{"formula": "FeGa3", "sg": "P42/mnm", "case": "+1% biaxial strain in the (001) plane", "xc": "r²SCAN", "hole mass (harmonic mean over directions) [m_e]": 1.302, "energy relative to the unstrained cell [meV/atom]": 2.000, "mean in-plane stress, positive in tension [GPa]": 2.016}
{"formula": "Mo1 Se2 Te2 W1", "sg": "P3m1, no. 156", "case": "-1.5% uniaxial deformation along [11-20]", "xc": "LDA", "hole mass (harmonic mean over directions) [m_e]": 1.247}
{"formula": "ZrSi3O8", "sg": "Fmm2", "case": "+3% biaxial strain in the (100) plane", "xc": "r²SCAN", "remark": "doubtful", "hole mass (harmonic mean over directions) [m_e]": 1.786}
{"formula": "NaZnF3", "sg": "Pnma", "case": "+1.5% biaxial strain in the (001) plane", "xc": "GGA-PBEsol", "remark": "doubtful", "hole mass (harmonic mean over directions) [m_e]": 1.567}
{"formula": "K3 Na1 O6 Te2", "sg": "P-3, no. 147", "xc": "optB88-vdW", "hole mass (harmonic mean over directions) [m_e]": 2.126}
{"formula": "Pt1 S4 Zr1", "sg": "P3m1, no. 156", "xc": "PBE+D3(BJ)", "remark": "doubtful", "hole mass (harmonic mean over directions) [m_e]": 1.168}
{"formula": "Be1 Hg3 Mg3 S7", "sg": "R3m, no. 160", "xc": "LDA", "hole mass (harmonic mean over directions) [m_e]": 0.310}
{"formula": "NaAgH2S2", "sg": "Pccm", "xc": "GGA-PBE", "remark": "doubtful", "hole mass (harmonic mean over directions) [m_e]": 1.405}
{"formula": "PbAl2HfO6", "sg": "P4/mmm", "case": "on the lattice of BaAl2HfO6", "xc": "LAK", "hole mass (harmonic mean over directions) [m_e]": 2.163}
{"formula": "Ba2 H3 N1 O6", "sg": "P-62m, no. 189", "case": "+2% strain along the [0001] axis, no transverse cell relaxation", "xc": "PBE+D4", "remark": "doubtful", "hole mass (harmonic mean over directions) [m_e]": 1.687}
{"formula": "cubic cadmium difluoride", "case": "-3% uniaxial deformation along [110]", "xc": "GGA-PBEsol", "remark": "doubtful", "hole mass (harmonic mean over directions) [m_e]": 2.808}
{"formula": "La1 Li1 O9 Sn3 Sr1", "sg": "P3m1, no. 156", "xc": "GGA-PBE", "hole mass (harmonic mean over directions) [m_e]": 1.408}
{"formula": "MgZn5S3Se3", "sg": "P3m1", "xc": "GGA-PBE", "hole mass (harmonic mean over directions) [m_e]": 0.379}
{"formula": "ScHf2TaO8", "sg": "I-4", "xc": "rSCAN", "remark": "doubtful", "hole mass (harmonic mean over directions) [m_e]": 1.723}
{"formula": "gallium monotelluride", "case": "two-dimensional (2D) nanosheet", "xc": "r2SCAN+rVV10", "hole mass (harmonic mean over directions) [m_e]": 1.933}
{"formula": "Mo1 S2 Te2 W1", "sg": "Cm, no. 8", "case": "+1.5% (100) biaxial strain, out-of-plane dimension fixed", "xc": "LDA", "hole mass (harmonic mean over directions) [m_e]": 1.278, "energy relative to the unstrained cell [meV/atom]": 5.719, "mean in-plane stress, positive in tension [GPa]": 2.951}